{"compound": "amorphous TiO2 with 4.1 OH/nm²", "system": "reaction O-H* + TiCl4 → O-TiCl3* + HCl at a full inhibitor layer of aniline (bound by aniline + OH* → C6H6N* + H2O; 2.7 per nm²), less one molecule per cell,, 10 Pa gas pressure, 1.46 nm² cell", "method": "transition-state theory on optB88-vdW//r2SCAN+rVV10", "remark": "not checked against measurements; one patch of a glass that a learned potential made; with estimated vibrations", "log10 of the net rate per site in s⁻¹, ignoring competing reactions (150 °C)": 1.7, "log10 of the net rate per site in s⁻¹, ignoring competing reactions (250 °C)": 3.8, "log10 of the net rate per site in s⁻¹, ignoring competing reactions (350 °C)": 4.2}
{"compound": "TiN", "space_group": "Fm-3m", "system": "dissolved Li, element-rich limits at μ_i = μ_i(pure element) or where a vacancy formation energy reaches zero, other compounds neglected", "method": "RPBE on r2SCAN geometries", "remark": "not checked against measurements", "equilibrium activation energy of diffusion as an interstitial, from its most stable site (Ti-rich) [eV]": 5.39, "equilibrium activation energy of diffusion as an interstitial, from its most stable site (N-rich) [eV]": 7.16}
{"compound": "the gas-phase dissociative electron attachment e⁻ + SiHCl2Br → SiHClBr + Cl⁻", "method": "B2GP-PLYP-D3(BJ)//ωB97X-D3(BJ)", "remark": "not checked against measurements", "thermochemical threshold energy at 0 K [eV]": 1.09}
{"compound": "gaseous BiCl2(NH2)", "method": "PBE0-D3(BJ)", "shortest Bi-Cl distance (centre to ligand) [Å]": 2.444, "longest Bi-Cl distance (centre to ligand) [Å]": 2.455, "Bi-N distance (centre to ligand) [Å]": 2.105, "intrinsic atomic orbital charge on the central Bi [e]": 1.18, "Bader charge on the central Bi [e]": 1.55}
{"compound": "a free-standing (110) film of 6 cation layers cut from tetragonal (P42/nmc) ZrO2", "system": "indexed on a 3.6 × 3.6 × 5.2 Å cell, at -1.5% biaxial strain, bare", "method": "one-shot HSE06 on r2SCAN+rVV10 orbitals and geometries", "remark": "not checked against measurements; it may have no barrier to the lower form; only metastable", "surface energy (mean of both faces, relative to the equally strained crystal) [J/m²]": 1.68, "energy relative to the bulk monoclinic (P21/c) phase without strain [meV per cation]": 561.8}
{"compound": "O(2×2)/Ru(0001) surface with hcp-site O at 1/4 ML coverage", "system": "F atom (bonded to 3 Ru of the surface) of reacted NF3 (split into FN (on Ru) and 2 × F (on Ru)), 0.99 nm⁻² coverage", "method": "r2SCAN on r2SCAN+rVV10 geometries", "remark": "other products may be lower", "Bader charge of F (ground state) [e]": -0.61, "Bader charge of F (with the core hole, counting its charge) [e]": -0.03, "adsorbate's gain of Bader electrons with the core hole (which overstates the charge transfer)": 0.47}
{"compound": "amorphous SiO2 with 4.1 OH per nm²", "system": "(cyclopentadienyl)trimethoxohafnium adsorbed on a full inhibitor layer of (dimethylamino)trimethylsilane (bound by SiMe3(NMe2) + H* → SiC3H9* + C2H7N; 2.8 per nm²), less one molecule per cell,, 1.45 nm² cell", "method": "transition-state theory on optB88-vdW//r2SCAN+rVV10", "remark": "not checked against measurements; one patch of a glass that a learned potential made; the slab has a lower form; with estimated vibrations", "Arrhenius activation energy of molecular desorption (250 °C) [eV]": 0.87, "log10 of the rate constant of molecular desorption in s⁻¹ (150 °C)": 8.0, "log10 of the rate constant of molecular desorption in s⁻¹ (250 °C)": 10.0, "log10 of the rate constant of molecular desorption in s⁻¹ (350 °C)": 11.3}
{"compound": "lithium–magnesium neutral-atom pair in isolation", "system": "lowest state found, E(AB) − E(A) − E(B)", "method": "scalar-relativistic LDA", "remark": "not checked against measurements", "interaction energy (0.6 Å apart) [eV]": 84.37, "interaction energy (0.7 Å apart) [eV]": 51.68, "interaction energy (0.8 Å apart) [eV]": 32.83, "interaction energy (0.9 Å apart) [eV]": 21.82, "interaction energy (1 Å apart) [eV]": 15.24, "interaction energy (1.1 Å apart) [eV]": 11.15}